DFT results

single Cr atom adsorbed on clean InAs(110) by r2SCAN+rVV10 (remark: the adatom is metastable, as it's lower once it enters or rearranges the surface; it lies within the top layers, so is no ordinary adatom) => shortest interatomic distance to In at the equilibrium adsorption site (lowest in energy) 2.70 angstrom, vertical adatom height in the most favourable adsorption site, referenced to the clean surface's outermost atom -0.54 angstrom, Bader charge at the most stable site 0.75 e, abs(m$_{s}$) of the adatom from Hirshfeld partitioning, lowest-energy adsorption site 4.04 μB